DFT results

Crystal  System  Theory  Remark  Result
bare Si(100), with buckled dimers (p(2×2))  surface Si atom (bonded to H and 3 Si; 0.3 Å below the adsorbate-free surface's top heavy atom) beside reacted SiH3(NiPr2) (split into C6H16NSi (on Si) and H (on Si)), coverage 0.85 per nm²  r²SCAN ΔSCF on r²SCAN+rVV10 geometries  its lab check passed, but had no case like this; other products may be lower  Si 2p3/2 binding energy (referenced to the vacuum level of the adsorbate-free surface, calibrated to one measured line) 104.24 eV; Si 2p3/2 BE shift from the substrate signal 0.00 eV; initial-state Si 2p3/2 chemical shift referenced to the substrate signal -0.16 eV; Si 2p3/2 final-state shift vs. the substrate line 0.16 eV
a-In-Zn-O (cation ratio In:Zn = 1:3)  O atom (neighbours Zn at 2.10 Å (which has 5 O), In at 2.14 Å (5 O), In at 2.17 Å (5 O), In at 2.19 Å (5 O); 3.12 Å from the defect) at an O vacancy (charge +1; the missing O was bonded to 2 In and 2 Zn; nearest metals In at 2.0 Å, Zn at 2.4 Å, In at 2.5 Å, Zn at 2.7 Å and Zn at 2.8 Å)  HSE06 on r²SCAN geometries  not checked against measurements; a learned potential made the glass; it may ionize in a larger cell; this form is never the stable one in HSE06  ¹⁷O isotropic hfcc -41.2 MHz; oxygen-17 principal hyperfine parameter A of smallest magnitude -31.8 MHz; principal value of A(¹⁷O) with the second-largest magnitude -31.9 MHz; ¹⁷O hyperfine coupling Azz (largest-magnitude principal value) -60.0 MHz
gas-phase dissociative ionization e⁻ + SiCpMe → SiMe + Cp⁺ + 2 e⁻  -  CCSD(T)//ωB97X-D3(BJ)  not checked against measurements  thermodynamic energy threshold E_thr at 0 K 11.41 eV
gas-phase reaction e + ScO(OH) → OH⁺ + ScO + 2e  -  B2GP-PLYP-D3(BJ)//ωB97X-D3(BJ)  not checked against measurements  thermodynamic energy threshold E_thr at 0 K 17.60 eV
rearranged F-bearing amorphous HfO₂ surface in which 2.5 O atoms per nm² have each been replaced by 2 F  removal of one surface atom as HfF4(g), cell area 1.20 nm²  HSE06//r²SCAN+rVV10  not checked against measurements; a rebuilt layer, which a real surface needn't reach; an upper bound; one patch of a glass that a learned potential made; the slab may be too thin  removal energy at the easiest site found, with any ligands taken from the surface 2.75 eV
wurtzite Al₀.₇₅Sc₀.₂₅N:Zn (12.5% of cation sites) with compensating N vacancies (4.17% of N sites)  single-domain, fully relaxed Al₃₀Sc₁₂Zn₆N₄₆ supercell, one special quasi-random structure  r2SCAN  not checked against measurements  elastic stiffness C11 272 GPa; elastic stiffness C12 130 GPa; elastic stiffness C13 111 GPa; elastic stiffness C33 206 GPa; elastic stiffness C44 91 GPa
L1_2 Al₃Sc(111) homojunction at an interfacial O coverage of 27.7 atoms nm⁻²  bottom-to-top order, close-packed directions parallel, both leads aligned  PBEsol  the same calculation in r2SCAN missed its lab check; an idealized interface; the parted faces rebuild; a lower structure may exist  W_sep (weakest cleavage plane) 2.46 J m⁻²
c-BN  arsenic-for-boron substitution, charge state +2, free-carrier scattering neglected, defect concentration 1 × 10²⁰ cm⁻³  r²SCAN + T-matrix and Boltzmann transport  this method missed its lab check on dopants that give free carriers; the defect's scattering is probably a little low  mode-averaged phonon-defect scattering rate at ν = 3 THz 0.79 ns⁻¹; mode-averaged phonon-defect scattering rate at ν = 4 THz 3.2 ns⁻¹; mode-averaged phonon-defect scattering rate at ν = 6 THz 43 ns⁻¹; mode-averaged phonon-defect scattering rate at ν = 8 THz 530 ns⁻¹; mode-averaged phonon-defect scattering rate at ν = 12 THz 110 ns⁻¹; mode-averaged phonon-defect scattering rate at ν = 16 THz 87 ns⁻¹
the first transition state in the aqueous cleavage of the Si-Ge bond of Si(GeH3)(OH)2-GeH3 (a cluster model of SiGe) by HCl  3 further explicit waters, etchant at 1 mol/L, its parts already together, direct path with no adduct; at this point: Si-Cl forms and Si-Ge breaks  ωB97M-V/SMD//B3LYP-D4  -  Si-Ge WBO (bond to leaving group) 0.27; partial charge on the central Si from IAO population analysis 1.26 e; q_IAO(leaving Ge) -0.30 e; Wiberg bond index (WBI) for the incipient Si–Cl bond 0.73
dissociation of adsorbed SiCl into adsorbed Cl and Si on Si-terminated tetragonal MoSi₂(112)  -  RPBE//rev-vdW-DF2  the surface itself rearranges; the saddle has no imaginary mode on a rigid slab; the saddle is mainly another motion than the bond's breaking  energy barrier for the surface reaction from the adsorbed initial state 0.35 eV
clean tungsten (110) surface  reaction Mo(CO)6 → Mo(CO)5* + CO* at a full inhibitor layer of 3-hexyne (bound by hexyne → C6H9* + ½ H2; 3.4 per nm²), surface cell area 1.48 nm², p = 10 Pa  transition-state theory on optB88-vdW//r²SCAN+rVV10  not checked against measurements; a structure isn't fully relaxed; from a constrained structure, not a true saddle; with estimated vibrations  activation energy of the reaction from the adsorbed state, from the local Arrhenius slope at 250 °C 2.62 eV; log10 of the first-order rate constant for reaction of the adsorbed species, in s⁻¹, at 250 °C -15.3; log10 of forward reaction events per site per second at 250 °C, disregarding the reverse reaction -23.4
clean ruthenium (0001) surface  reaction Ru(cymene)(chd) → C16H21Ru* + H* (by C-H scission; Ru(cymene)(chd) = (1,3-cyclohexadiene)(p-cymene)ruthenium) at a full inhibitor layer of butanethiol (bound by BuSH → C4H9S* + ½ H2; 5.7 per nm²), less one molecule per cell,, surface cell area 1.57 nm², p = 10 Pa  transition-state theory on rev-vdW-DF2//r²SCAN+rVV10  not checked against measurements; an unconfirmed saddle; assumes that the H is carried off; with estimated vibrations  log10 of the net rate per site in s⁻¹ at 150 °C, for this reaction in the absence of competing ones -9.4; log10 of the net rate per site in s⁻¹ at 250 °C, for this reaction in the absence of competing ones -8.2; log10 of the net rate per site in s⁻¹ at 350 °C, for this reaction in the absence of competing ones -7.3